- amorphous gallium zinc oxide with an atomic Ga:Zn ratio of 5:1, O atom (bonded to 3 Ga; 3.83 Å from the defect) at interstitial H (charge +1; as a hydroxyl; nearest metals Ga at 2.4 Å, Zn at 2.6 Å, Ga at 2.6 Å, Zn at 3.1 Å and Ga at 3.1 Å): r2SCAN (remark: not checked against measurements; a learned potential made the glass; includes a lasting rearrangement of the glass; without the cell's charged background, about 0.2 eV higher per unit of positive charge; with the core hole its sign may differ) initial-state chemical shift of the O 1s binding energy from its mean in the defect-free film 0.13 eV, defect-induced initial-state shift in the O 1s binding energy of the same atom 0.12 eV
- amorphous indium zinc oxide with an atomic In:Zn ratio of 5:1, O atom (bonded to 3 In and 1 Zn; 1.63 Å from the defect) at an O vacancy holding two H (charge 0; as two H on metals; the missing O was bonded to 3 In; nearest metals In at 1.8 Å, In at 2.3 Å, In at 2.4 Å, In at 3.1 Å and In at 3.3 Å): r2SCAN (remark: not checked against measurements; a learned potential made the glass; with the core hole its sign may differ) initial-state chemical shift of the O 1s binding energy from its mean in the defect-free film 0.63 eV, defect-induced initial-state shift in the O 1s binding energy of the same atom 0.19 eV